First-principles data

Compound & Space group & Case & Theory & Result & observed \\
\hline
LiO$_{2}$Sc & R-3m, No. 166 & - & DFT (PBEsol) & mass density 3.473 g/cm³; mean nearest-neighbour (NN) spacing 2.132 Å; a-axis length 3.087 Å; unit cell dimension c 14.59 Å; mean distance d$_{avg}$ of the 6 nearest atoms from the Sc site 2.106 Å & - \\
NiPd$_{5}$Si$_{3}$ & Amm2, No. 38 & - & DFT-LDA & density of states within about 0.2 eV of the Fermi energy 0.223 states/eV per atom & - \\
ordered Sn$_{0.6}$Ge$_{0.2}$Si$_{0.2}$ & R3m, No. 160 & - & DFT (PBE) & E$_{form}$ 0.09 eV per atom & - \\
BeO$_{4}$S & F-43m, No. 216 & - & DFT (PBE) & mass density 1.918 g/cm³; mean nearest-neighbour (NN) spacing 1.497 Å; a-axis length 7.139 Å; mean distance d$_{avg}$ of the 4 nearest atoms from the Be site 1.619 Å & BeO4S (tetragonal, I-4): density = 2.443 g/cm³ \\
rock-salt NTi & - & +1.6% uniaxial strain along [111], other dimensions held & DFT (PBEsol) & mean nearest-neighbour (NN) spacing 2.114 Å; minimum first-shell distance around Ti 2.114 Å; maximum distance from Ti to its first-shell neighbors 2.114 Å & - \\
CsLi3S2 & P-3m1 & +1% biaxial strain in the (0001) plane & GW (G0W0 from LDA) & calculated minimum direct band gap 4.631 eV & - \\
C$_{2}$K$_{2}$Pt & P-3m1, No. 164 & +1% biaxial strain in the (0001) plane & DFT (PBE) & strain-induced change in total energy 0.045 meV atom⁻¹; direction-averaged in-plane stress σ$_{ip}$ (positive for tension) 0.524 GPa & - \\
AgCo$_{2}$Cu$_{2}$ & R-3m, No. 166 & -1.2% biaxial strain in the (0001) plane & DFT (PBE) & density of states within about 0.2 eV of the Fermi energy 0.549 states/eV per atom; near-E$_{F}$ spin polarization -45.12 %; max. atomic spin moment m$_{s}$ 1.675 Bohr magnetons; strain-induced change in total energy 3.791 meV atom⁻¹; direction-averaged in-plane stress σ$_{ip}$ (positive for tension) -3.954 GPa & - \\
ordered NiGe$_{0.5}$Si$_{0.5}$ & P2$_{1}$/c, No. 14 & - & WC & mean atomic volume 12.6 Å³/atom & - \\
ordered NiSi$_{0.75}$Ge$_{0.25}$ & Pm, No. 6 & -2.4% biaxial strain in the (010) plane & DFT (PBEsol) & maximum distance from Ge to its first-shell neighbors 2.732 Å; (010) out-of-plane strain 3.183 % & - \\
Sc2InAlN4 & R3m & +1% biaxial strain in the (0001) plane & DFT (PBEsol) & electron band mass 0.44 m_0 & - \\
CuGeHf & I4/mmm, No. 139 & - & PET-MAD-S 1.6 (machine-learned potential) & E$_{form}$ -0.56 eV per atom & - \\